First-principles data

compound; case; method; remark; ¹⁷O quadrupole coupling constant (C_Q) [MHz]
a-InGaZnO4 (cooling rate 3 K/ps); O atom (bonded to 2 Ga and 1 Zn at 1.83 to 1.88 Å), defect-free, quenched sample 8; r2SCAN with semicore states; "such values missed their lab check; a learned potential made the glass"; 5.62
amorphous In-Ga-Zn-O (In:Ga:Zn = 2:1:1); "O atom (bonded to 2 In, 1 Ga and 1 Zn; 3.38 Å from the defect) at an O vacancy (charge +2; the missing O was bonded to 2 In, 1 Ga and 1 Zn; nearest metals Zn at 2.2 Å, Ga at 2.4 Å, In at 2.4 Å, In at 2.6 Å and Zn at 3.5 Å)"; LAK on r2SCAN geometries; "such values missed their lab check; a learned potential made the glass"; -2.28